| compound | symmetry | case | method | V0 (RPBE) [A^3/atom] | formation energy computed using the RPBE functional [eV atom⁻¹] | maximum local magnetic moment (RPBE) [μ_B] |
|---|---|---|---|---|---|---|
| HfNi₄As₂ | #136 | compare: elements | RPBE | 13.73 | -0.439 | 0.00 |
| VSe5 | Cmcm | compare: elements | RPBE | 32.34 | -0.286 | 1.09 |